Calculated properties

MACE-MPA-0 (machine-learned potential) run on L10 ZnPt finished: minimum optical phonon frequency ω_min at the Γ point (imaginary modes negative) = 136.3 cm-1
PBEsol run on orthorhombic Rh5Sb3 in No. 65 finished: minimum optical phonon frequency ω_min at the Γ point (imaginary modes negative) = -62.50 cm-1
r2SCAN+D3(BJ)-ATM run on monoclinic YNaO2 in No. 12 finished: minimum optical phonon frequency ω_min at the Γ point (imaginary modes negative) = 141.1 cm-1, mean clamped-ion dielectric constant = 3.356, mean long-wavelength refractive index = 1.832
PET-OMat-S (machine-learned potential) run on hexagonal Ba2SrCl6 in No. 189 finished: minimum optical phonon frequency ω_min at the Γ point (imaginary modes negative) = 47.69 cm-1
HSE06 run on cubic AcSCl in No. 216, (111) in-plane biaxial strain of +0.5% finished: minimum optical phonon frequency ω_min at the Γ point (imaginary modes negative) = 148.8 cm-1
PBEsol run on rhombohedral InGa6P7 in No. 160, (0001) in-plane biaxial strain of +1% finished: minimum optical phonon frequency ω_min at the Γ point (imaginary modes negative) = 40.12 cm-1
HSE06 run on L12 Ni3Co in Pm-3m, +1.6% biaxial strain in the (001) plane (remark: doubtful: the cells may be in different spin or electronic states, so their differences needn't come from the stated change) finished: minimum optical phonon frequency ω_min at the Γ point (imaginary modes negative) = 200.5 cm-1
r²SCAN run on orthorhombic Gd3C in No. 71 finished: minimum optical phonon frequency ω_min at the Γ point (imaginary modes negative) = 69.36 cm-1
r²SCAN run on wolframite-type scandium orthoniobate in No. 13 finished: minimum optical phonon frequency ω_min at the Γ point (imaginary modes negative) = 140.1 cm-1, mean clamped-ion dielectric constant = 4.982, mean long-wavelength refractive index = 2.232
MACE-MPA-0 (machine-learned potential) run on tetragonal Ca4Pt2FeNiN2 in No. 139, biaxially strained by +1.6% in the (001) plane, cell otherwise fixed finished: minimum optical phonon frequency ω_min at the Γ point (imaginary modes negative) = 29.18 cm-1
r2SCAN+rVV10 run on trigonal Sn2TaS3Te3 in No. 156 finished: minimum optical phonon frequency ω_min at the Γ point (imaginary modes negative) = 15.68 cm-1
PBEsol run on orthorhombic FeAlF5 in No. 71 finished: minimum optical phonon frequency ω_min at the Γ point (imaginary modes negative) = 39.40 cm-1
GFN1-xTB (tight binding) run on monoclinic In4P3N in No. 8 finished: minimum optical phonon frequency ω_min at the Γ point (imaginary modes negative) = 38.93 cm-1
PBEsol run on trigonal magnesium selenide (MgSe) in No. 156 finished: minimum optical phonon frequency ω_min at the Γ point (imaginary modes negative) = 30.17 cm-1, mean clamped-ion dielectric constant = 4.757, mean long-wavelength refractive index = 2.181, signed birefringence (nε − nω) = 0.019; vs experiment: MgSe (phase not stated): refractive index 2.44 (at 589 nm); MgSe (rock-salt, Fm-3m): electronic permittivity 5.95
PBEsol run on antiperovskite Sr3PbO finished: minimum optical phonon frequency ω_min at the Γ point (imaginary modes negative) = 69.15 cm-1
optB88-vdW run on tetragonal Rb2TeBr4 in No. 139 finished: minimum optical phonon frequency ω_min at the Γ point (imaginary modes negative) = 25.37 cm-1